Relaxed structures from a DFT study of cyclo[CCHCHCHCH] adsorbed on Si-terminated IrSi(011) (axes b < a < c) precovered with 15.3 Si per nm²

They can include metastable forms and reference structures, such as a clean host or a free molecule. Learned potentials proposed many of the starting structures, and made any amorphous part.

A slab (C5H4Ir48Si72), relaxed in rev-vdW-DF2 with the first 48 atoms held:
129
Lattice="13.176 0 0 -5.5698 11.9409 0 0 0 27.5" pbc="T T F"
Si 6.923 2.416 6
Si -0.296 2.818 6
Si 2.237 5.401 6
Si 8.194 5.803 6
Si -2.449 8.386 6
Si 3.507 8.788 6
Si 6.04 11.371 6
Si -1.179 11.774 6
Ir 0.398 0.6 6.788
Ir 4.62 2.107 6.788
Ir 8.888 3.585 6.788
Ir -0.066 5.092 6.788
Ir 4.201 6.571 6.788
Ir 8.423 8.078 6.788
Ir -0.485 9.556 6.788
Ir 3.737 11.063 6.788
Ir 6.696 0.194 7.05
Ir 10.963 1.672 7.05
Ir 2.009 3.179 7.05
Ir 6.277 4.657 7.05
Ir -2.677 6.164 7.05
Ir 1.59 7.643 7.05
Ir 5.812 9.15 7.05
Ir -3.096 10.628 7.05
Si 2.703 0.961 7.837
Si 8.66 1.364 7.837
Si 11.193 3.947 7.837
Si 3.973 4.349 7.837
Si 6.506 6.932 7.837
Si -0.713 7.334 7.837
Si 1.82 9.917 7.837
Si 7.777 10.319 7.837
Si 12.434 0.724 8.916
Si 5.215 1.126 8.916
Si 7.747 3.709 8.916
Si 0.528 4.111 8.916
Si 3.061 6.694 8.916
Si 9.018 7.096 8.916
Si -1.625 9.68 8.916
Si 4.331 10.082 8.916
Ir 10.131 0.415 9.704
Ir 1.222 1.894 9.704
Ir 5.444 3.401 9.704
Ir 9.712 4.879 9.704
Ir 0.758 6.386 9.704
Ir 5.025 7.864 9.704
Ir -3.929 9.371 9.704
Ir 0.339 10.849 9.704
Ir 2.829 4.491 9.925
Ir 6.64 10.448 9.941
Ir 3.31 0.006 10
Ir 7.529 1.508 9.994
Ir -1.359 3 9.966
Ir 7.107 5.962 10.036
Ir -1.845 7.487 10.01
Ir 2.438 8.948 9.958
Si 3.486 2.312 10.693
Si 9.52 2.66 10.674
Si -1.195 5.289 10.698
Si 7.298 8.263 10.717
Si 0.179 8.603 10.701
Si 2.617 11.219 10.738
Si -4.572 11.601 10.749
Si 4.806 5.62 10.755
Si 0.139 1.989 11.824
Si 8.536 4.954 11.832
Si 1.346 5.424 11.819
Si 3.921 7.991 11.825
Si -0.829 10.931 11.816
Si 5.171 11.325 11.791
Si 6.028 2.452 11.852
Si -3.356 8.31 11.856
Ir 10.967 1.641 12.496
Ir 6.678 0.166 12.638
Ir 2.085 3.231 12.636
Ir 5.873 9.2 12.643
Ir -3.126 10.614 12.584
Ir 4.08 1.19 12.708
Ir -0.596 4.131 12.716
Ir -2.691 6.086 12.708
Ir 1.616 7.684 12.657
Ir -1.089 8.648 12.723
Ir 8.297 2.671 12.76
Ir 3.647 5.783 12.839
Ir 7.864 7.162 12.78
Ir 3.233 10.191 12.839
Ir 6.252 4.7 12.872
Ir 7.467 11.749 12.913
Si 9.109 0.494 13.51
Si 0.869 9.9 13.543
Si 4.327 3.47 13.61
Si 10.363 3.726 13.629
Si -0.416 6.467 13.602
Si 8.19 9.476 13.628
Si 1.832 1.005 13.692
Si 5.591 6.973 13.661
Si 12.054 1.34 14.692
Si 7.839 4.131 14.743
Si 2.199 4.236 14.905
Si 2.009 6.705 14.861
Si 5.022 9.219 14.912
Si -0.099 3.585 15.021
Si 9.668 5.786 14.992
Si -2.84 10.432 15.008
Si 6.442 0.34 15.064
Si 2.678 8.957 15.064
Si 4.401 1.436 15.212
Si -0.941 9.034 15.208
Si 8.203 1.819 15.3
Si 8.008 7.43 15.29
Si 6.709 10.864 15.254
Si 5.751 4.981 15.366
Si 10.349 2.497 15.896
Si 2.36 0.623 15.98
Si -0.114 6.93 15.975
Si 0.925 10.176 16.146
Si 4.091 3.56 16.195
Si 5.809 7.208 16.177
Si 8.489 9.535 16.165
Si -1.521 5.128 16.275
C 10.29 3.376 17.53
H 8.116 3.371 17.917
C -1.826 4.315 18.019
C 9.105 3.78 18.133
H -0.842 3.904 18.291
C 9.348 4.877 19.024
C 10.681 5.199 18.979
H -1.991 5.979 19.548
H 8.584 5.384 19.612

A slab (C5H4Ir48Si72), relaxed in rev-vdW-DF2 with the first 48 atoms held:
129
Lattice="13.176 0 0 -5.5698 11.9409 0 0 0 27.5" pbc="T T F"
Si 6.923 2.416 6
Si -0.296 2.818 6
Si 2.237 5.401 6
Si 8.194 5.803 6
Si -2.449 8.386 6
Si 3.507 8.788 6
Si 6.04 11.371 6
Si -1.179 11.774 6
Ir 0.398 0.6 6.788
Ir 4.62 2.107 6.788
Ir 8.888 3.585 6.788
Ir -0.066 5.092 6.788
Ir 4.201 6.571 6.788
Ir 8.423 8.078 6.788
Ir -0.485 9.556 6.788
Ir 3.737 11.063 6.788
Ir 6.696 0.194 7.05
Ir 10.963 1.672 7.05
Ir 2.009 3.179 7.05
Ir 6.277 4.657 7.05
Ir -2.677 6.164 7.05
Ir 1.59 7.643 7.05
Ir 5.812 9.15 7.05
Ir -3.096 10.628 7.05
Si 2.703 0.961 7.837
Si 8.66 1.364 7.837
Si 11.193 3.947 7.837
Si 3.973 4.349 7.837
Si 6.506 6.932 7.837
Si -0.713 7.334 7.837
Si 1.82 9.917 7.837
Si 7.777 10.319 7.837
Si 12.434 0.724 8.916
Si 5.215 1.126 8.916
Si 7.747 3.709 8.916
Si 0.528 4.111 8.916
Si 3.061 6.694 8.916
Si 9.018 7.096 8.916
Si -1.625 9.68 8.916
Si 4.331 10.082 8.916
Ir 10.131 0.415 9.704
Ir 1.222 1.894 9.704
Ir 5.444 3.401 9.704
Ir 9.712 4.879 9.704
Ir 0.758 6.386 9.704
Ir 5.025 7.864 9.704
Ir -3.929 9.371 9.704
Ir 0.339 10.849 9.704
Ir 2.827 4.491 9.923
Ir 6.643 10.454 9.939
Ir 3.312 0.007 10.003
Ir 7.53 1.505 10.003
Ir -1.36 3 9.96
Ir 7.102 5.958 10.03
Ir -1.838 7.495 9.999
Ir 2.429 8.941 9.963
Si 3.486 2.315 10.694
Si 9.514 2.659 10.679
Si -1.183 5.29 10.682
Si 4.803 5.617 10.749
Si 7.302 8.26 10.702
Si 0.184 8.595 10.72
Si -4.568 11.603 10.741
Si 2.618 11.21 10.761
Si 0.138 1.992 11.819
Si 8.511 4.941 11.82
Si 1.346 5.443 11.831
Si 3.892 7.993 11.82
Si -3.36 8.322 11.844
Si -0.822 10.936 11.82
Si 5.16 11.328 11.791
Si 6.034 2.448 11.857
Ir 10.962 1.642 12.475
Ir 2.081 3.236 12.636
Ir -2.701 6.092 12.608
Ir 5.865 9.188 12.593
Ir -3.126 10.616 12.589
Ir 6.687 0.168 12.666
Ir 4.08 1.188 12.706
Ir -0.604 4.136 12.71
Ir 1.618 7.697 12.743
Ir -1.093 8.653 12.739
Ir 8.306 2.673 12.787
Ir 3.648 5.782 12.817
Ir 7.855 7.163 12.773
Ir 6.248 4.695 12.87
Ir 3.248 10.207 12.893
Ir 7.459 11.737 12.898
Si 9.116 0.518 13.55
Si 4.319 3.471 13.607
Si 10.369 3.738 13.622
Si -0.453 6.459 13.604
Si 5.578 6.977 13.641
Si 8.179 9.474 13.619
Si 0.853 9.912 13.574
Si 1.832 1.002 13.684
Si 12.083 1.303 14.638
Si 7.82 4.17 14.751
Si 4.96 9.25 14.838
Si 2.164 4.208 14.915
Si 9.631 5.833 14.87
Si 1.895 6.647 14.944
Si -0.131 3.562 15.022
Si -2.864 10.436 15.016
Si 6.444 0.343 15.09
Si 2.613 8.891 15.069
Si 4.394 1.433 15.208
Si -0.984 9.023 15.233
Si 6.678 10.849 15.246
Si 7.96 7.443 15.286
Si 8.167 1.888 15.371
Si 5.718 5.004 15.363
Si 10.393 2.337 15.893
Si 2.346 0.631 15.98
Si -0.262 6.865 16.014
Si 4.076 3.557 16.192
Si -1.69 5.022 16.22
Si 5.75 7.238 16.154
Si 8.459 9.539 16.161
Si 0.894 10.161 16.156
C 10.627 4.102 17.598
C 10.847 2.637 17.8
H 11.862 2.237 17.929
C 9.414 4.403 18.217
H 8.907 5.368 18.167
C 9.751 2.18 18.645
C 8.899 3.242 18.87
H 9.636 1.161 19.01
H 7.962 3.201 19.425

A slab (C5H4Ir48Si72), relaxed in rev-vdW-DF2 with the first 48 atoms held:
129
Lattice="13.176 0 0 -5.5698 11.9409 0 0 0 27.5" pbc="T T F"
Si 6.923 2.416 6
Si -0.296 2.818 6
Si 2.237 5.401 6
Si 8.194 5.803 6
Si -2.449 8.386 6
Si 3.507 8.788 6
Si 6.04 11.371 6
Si -1.179 11.774 6
Ir 0.398 0.6 6.788
Ir 4.62 2.107 6.788
Ir 8.888 3.585 6.788
Ir -0.066 5.092 6.788
Ir 4.201 6.571 6.788
Ir 8.423 8.078 6.788
Ir -0.485 9.556 6.788
Ir 3.737 11.063 6.788
Ir 6.696 0.194 7.05
Ir 10.963 1.672 7.05
Ir 2.009 3.179 7.05
Ir 6.277 4.657 7.05
Ir -2.677 6.164 7.05
Ir 1.59 7.643 7.05
Ir 5.812 9.15 7.05
Ir -3.096 10.628 7.05
Si 2.703 0.961 7.837
Si 8.66 1.364 7.837
Si 11.193 3.947 7.837
Si 3.973 4.349 7.837
Si 6.506 6.932 7.837
Si -0.713 7.334 7.837
Si 1.82 9.917 7.837
Si 7.777 10.319 7.837
Si 12.434 0.724 8.916
Si 5.215 1.126 8.916
Si 7.747 3.709 8.916
Si 0.528 4.111 8.916
Si 3.061 6.694 8.916
Si 9.018 7.096 8.916
Si -1.625 9.68 8.916
Si 4.331 10.082 8.916
Ir 10.131 0.415 9.704
Ir 1.222 1.894 9.704
Ir 5.444 3.401 9.704
Ir 9.712 4.879 9.704
Ir 0.758 6.386 9.704
Ir 5.025 7.864 9.704
Ir -3.929 9.371 9.704
Ir 0.339 10.849 9.704
Ir 2.828 4.468 9.931
Ir 2.441 8.957 9.946
Ir 6.638 10.449 9.941
Ir 3.303 0.007 10.03
Ir 7.524 1.495 10.003
Ir -1.348 3.004 9.953
Ir 7.113 5.976 9.995
Ir -1.841 7.502 10.014
Si 9.542 2.64 10.624
Si 3.487 2.288 10.745
Si -1.196 5.299 10.667
Si 4.787 5.632 10.746
Si 7.303 8.273 10.705
Si 0.166 8.629 10.705
Si 2.623 11.22 10.755
Si -4.585 11.585 10.833
Si 0.157 1.962 11.806
Si 6.012 2.343 11.829
Si 8.541 4.968 11.803
Si 1.363 5.383 11.79
Si 3.926 7.971 11.837
Si 5.202 11.327 11.832
Si -3.338 8.377 11.861
Si -0.791 10.959 11.87
Ir 10.997 1.681 12.519
Ir 1.59 7.653 12.546
Ir 6.223 4.66 12.6
Ir 6.782 0.161 12.734
Ir 8.273 2.677 12.66
Ir 2.104 3.205 12.718
Ir -0.553 4.136 12.662
Ir -2.63 6.119 12.688
Ir 7.907 7.117 12.732
Ir 5.917 9.158 12.658
Ir -3.104 10.622 12.703
Ir 4.114 1.19 12.826
Ir -1.062 8.666 12.778
Ir 3.276 10.138 12.824
Ir 3.63 5.764 12.892
Ir 7.463 11.752 13.132
Si 10.29 3.838 13.314
Si 9.136 0.504 13.563
Si 4.405 3.486 13.591
Si -0.355 6.459 13.571
Si 5.647 6.88 13.624
Si 0.949 9.865 13.57
Si 1.805 1.025 13.697
Si 8.194 9.433 13.654
Si 12.161 1.558 14.599
Si 0.323 3.537 14.826
Si 2.225 6.828 14.77
Si 8.406 3.496 15
Si 2.576 4.396 14.981
Si 5.308 9.046 15.024
Si -2.66 10.11 15.036
Si 6.305 4.706 15.056
Si 10.002 5.535 15.08
Si 2.959 9.035 15.113
Si 6.818 0.271 15.189
Si 4.847 1.473 15.217
Si 8.234 7.197 15.191
Si -0.696 8.88 15.293
Si 6.821 10.826 15.463
Si 2.889 0.401 15.651
Si 8.875 1.271 15.786
Si 0.095 6.735 15.906
Si 6.047 6.878 16.102
Si 8.622 9.303 16.145
Si 4.525 3.587 16.169
Si -1.158 4.804 16.226
Si 1.125 10.097 16.206
Si 11.061 1.128 16.65
C 11.068 2.622 17.804
C -1.223 3.837 17.928
H -0.15 3.635 18.093
C 9.988 2.853 18.64
H 9.138 2.179 18.761
C -1.88 4.697 18.936
C 10.116 4.118 19.311
H -1.48 5.652 19.273
H 9.382 4.538 19.998

A slab (C5H4Ir48Si72), relaxed in rev-vdW-DF2 with the first 48 atoms held:
129
Lattice="13.176 0 0 -5.5698 11.9409 0 0 0 27.5" pbc="T T F"
Si 6.923 2.416 6
Si -0.296 2.818 6
Si 2.237 5.401 6
Si 8.194 5.803 6
Si -2.449 8.386 6
Si 3.507 8.788 6
Si 6.04 11.371 6
Si -1.179 11.774 6
Ir 0.398 0.6 6.788
Ir 4.62 2.107 6.788
Ir 8.888 3.585 6.788
Ir -0.066 5.092 6.788
Ir 4.201 6.571 6.788
Ir 8.423 8.078 6.788
Ir -0.485 9.556 6.788
Ir 3.737 11.063 6.788
Ir 6.696 0.194 7.05
Ir 10.963 1.672 7.05
Ir 2.009 3.179 7.05
Ir 6.277 4.657 7.05
Ir -2.677 6.164 7.05
Ir 1.59 7.643 7.05
Ir 5.812 9.15 7.05
Ir -3.096 10.628 7.05
Si 2.703 0.961 7.837
Si 8.66 1.364 7.837
Si 11.193 3.947 7.837
Si 3.973 4.349 7.837
Si 6.506 6.932 7.837
Si -0.713 7.334 7.837
Si 1.82 9.917 7.837
Si 7.777 10.319 7.837
Si 12.434 0.724 8.916
Si 5.215 1.126 8.916
Si 7.747 3.709 8.916
Si 0.528 4.111 8.916
Si 3.061 6.694 8.916
Si 9.018 7.096 8.916
Si -1.625 9.68 8.916
Si 4.331 10.082 8.916
Ir 10.131 0.415 9.704
Ir 1.222 1.894 9.704
Ir 5.444 3.401 9.704
Ir 9.712 4.879 9.704
Ir 0.758 6.386 9.704
Ir 5.025 7.864 9.704
Ir -3.929 9.371 9.704
Ir 0.339 10.849 9.704
Ir 2.827 4.49 9.921
Ir 6.643 10.454 9.941
Ir 3.313 0.007 10.003
Ir 7.53 1.504 9.999
Ir -1.36 2.995 9.96
Ir 7.101 5.959 10.03
Ir -1.84 7.496 10.006
Ir 2.431 8.941 9.964
Si 3.485 2.314 10.697
Si 9.517 2.656 10.678
Si -1.189 5.294 10.668
Si 7.302 8.261 10.706
Si 0.184 8.596 10.721
Si -4.564 11.599 10.741
Si 4.799 5.619 10.755
Si 2.617 11.213 10.757
Si 0.142 1.98 11.818
Si 8.512 4.947 11.82
Si 1.353 5.444 11.826
Si 3.896 7.99 11.824
Si -0.82 10.935 11.823
Si 5.161 11.328 11.795
Si 6.031 2.446 11.853
Si -3.358 8.32 11.852
Ir 10.966 1.641 12.495
Ir 2.086 3.23 12.634
Ir -2.7 6.079 12.638
Ir 5.866 9.19 12.603
Ir -3.122 10.615 12.589
Ir 6.69 0.171 12.667
Ir 4.083 1.189 12.712
Ir -0.591 4.128 12.668
Ir 1.616 7.693 12.736
Ir -1.092 8.649 12.742
Ir 8.296 2.674 12.769
Ir 3.645 5.783 12.833
Ir 7.859 7.166 12.774
Ir 6.244 4.7 12.865
Ir 3.243 10.2 12.876
Ir 7.461 11.738 12.893
Si 9.114 0.511 13.551
Si 4.326 3.47 13.608
Si 10.375 3.74 13.601
Si -0.449 6.452 13.606
Si 5.583 6.98 13.649
Si 8.178 9.481 13.623
Si 0.857 9.912 13.574
Si 1.827 1 13.684
Si 12.079 1.34 14.68
Si 7.833 4.149 14.733
Si -0.051 3.565 14.949
Si 2.225 4.247 14.911
Si 9.63 5.823 14.907
Si 1.929 6.677 14.939
Si 4.981 9.26 14.853
Si -2.853 10.429 15.014
Si 6.46 0.353 15.093
Si 2.637 8.919 15.077
Si 4.411 1.44 15.211
Si -0.972 9.017 15.236
Si 7.972 7.455 15.291
Si 6.685 10.886 15.255
Si 8.229 1.855 15.363
Si 5.746 4.998 15.364
Si 10.408 2.599 15.853
Si 2.366 0.626 15.973
Si -0.231 6.855 16.011
Si 4.103 3.56 16.203
Si -1.628 4.977 16.176
Si 5.764 7.235 16.155
Si 8.46 9.556 16.163
Si 0.901 10.169 16.153
C 10.804 3.709 17.41
H 8.789 4.644 17.909
H -0.494 2.554 18.012
C 11.722 2.971 18.315
C 9.654 4.081 18.257
C 9.877 3.603 19.521
C 11.147 2.917 19.555
H 11.577 2.439 20.433
H 9.207 3.721 20.371

A slab (C5H4Ir48Si72), relaxed in rev-vdW-DF2 with the first 48 atoms held:
129
Lattice="13.176 0 0 -5.5698 11.9409 0 0 0 27.5" pbc="T T F"
Si 6.923 2.416 6
Si -0.296 2.818 6
Si 2.237 5.401 6
Si 8.194 5.803 6
Si -2.449 8.386 6
Si 3.507 8.788 6
Si 6.04 11.371 6
Si -1.179 11.774 6
Ir 0.398 0.6 6.788
Ir 4.62 2.107 6.788
Ir 8.888 3.585 6.788
Ir -0.066 5.092 6.788
Ir 4.201 6.571 6.788
Ir 8.423 8.078 6.788
Ir -0.485 9.556 6.788
Ir 3.737 11.063 6.788
Ir 6.696 0.194 7.05
Ir 10.963 1.672 7.05
Ir 2.009 3.179 7.05
Ir 6.277 4.657 7.05
Ir -2.677 6.164 7.05
Ir 1.59 7.643 7.05
Ir 5.812 9.15 7.05
Ir -3.096 10.628 7.05
Si 2.703 0.961 7.837
Si 8.66 1.364 7.837
Si 11.193 3.947 7.837
Si 3.973 4.349 7.837
Si 6.506 6.932 7.837
Si -0.713 7.334 7.837
Si 1.82 9.917 7.837
Si 7.777 10.319 7.837
Si 12.434 0.724 8.916
Si 5.215 1.126 8.916
Si 7.747 3.709 8.916
Si 0.528 4.111 8.916
Si 3.061 6.694 8.916
Si 9.018 7.096 8.916
Si -1.625 9.68 8.916
Si 4.331 10.082 8.916
Ir 10.131 0.415 9.704
Ir 1.222 1.894 9.704
Ir 5.444 3.401 9.704
Ir 9.712 4.879 9.704
Ir 0.758 6.386 9.704
Ir 5.025 7.864 9.704
Ir -3.929 9.371 9.704
Ir 0.339 10.849 9.704
Ir -1.375 2.987 9.911
Ir 3.33 0.028 10.027
Ir 7.526 1.504 10.01
Ir 2.819 4.479 9.965
Ir 7.095 5.959 10.019
Ir -1.829 7.492 9.994
Ir 2.422 8.945 9.972
Ir 6.653 10.461 9.951
Si 3.496 2.317 10.747
Si 9.508 2.663 10.658
Si -1.151 5.244 10.745
Si 7.329 8.25 10.692
Si 0.173 8.604 10.738
Si -4.524 11.611 10.674
Si 4.809 5.604 10.759
Si 2.607 11.22 10.775
Si 0.14 2.126 11.775
Si 8.512 4.987 11.802
Si 3.86 7.973 11.813
Si 5.148 11.334 11.78
Si 6.029 2.452 11.87
Si 1.348 5.492 11.851
Si -3.373 8.387 11.855
Si -0.796 11.007 11.861
Ir 11.018 1.688 12.432
Ir -2.689 6.168 12.549
Ir 5.846 9.161 12.508
Ir -3.109 10.622 12.645
Ir 6.732 0.219 12.726
Ir 7.443 11.705 12.698
Ir 4.058 1.262 12.831
Ir 8.353 2.676 12.796
Ir 2.021 3.305 12.818
Ir 3.655 5.776 12.824
Ir 7.85 7.179 12.797
Ir 1.634 7.739 12.77
Ir -1.075 8.706 12.779
Ir 6.282 4.696 12.887
Ir 3.262 10.224 12.915
Ir -0.602 4.334 12.979
Si 10.319 3.866 13.415
Si 9.178 0.533 13.583
Si 1.713 0.968 13.563
Si 8.074 9.527 13.586
Si 0.859 9.96 13.617
Si 4.352 3.533 13.665
Si -0.422 6.595 13.681
Si 5.573 6.986 13.655
Si 12.1 1.149 14.565
Si 4.981 9.396 14.735
Si 0.467 3.082 14.802
Si 7.906 4.121 14.761
Si 9.593 5.863 14.81
Si 1.86 6.698 14.991
Si -2.849 10.199 15.024
Si 2.418 4.379 15.091
Si 2.645 8.905 15.084
Si 6.65 0.366 15.171
Si 4.675 1.556 15.256
Si 7.883 7.465 15.317
Si -0.952 8.853 15.325
Si 5.863 5.03 15.403
Si 8.489 1.853 15.476
Si 2.696 0.482 15.624
Si -1.597 4.544 15.565
Si 6.305 11.028 15.895
Si 8.292 9.62 16.05
Si -0.288 6.657 16.138
Si 5.664 7.263 16.148
Si 10.765 2.292 16.183
Si 0.905 10.133 16.17
Si 4.274 3.61 16.341
C 5.443 11.771 17.383
C 11.178 1.268 17.804
H 3.938 10.276 17.959
H 12.204 1.59 18.055
C 4.356 11.278 18.074
C 10.143 1.484 18.838
C 9.393 0.346 18.957
H 10.007 2.417 19.383
H 8.524 0.216 19.601
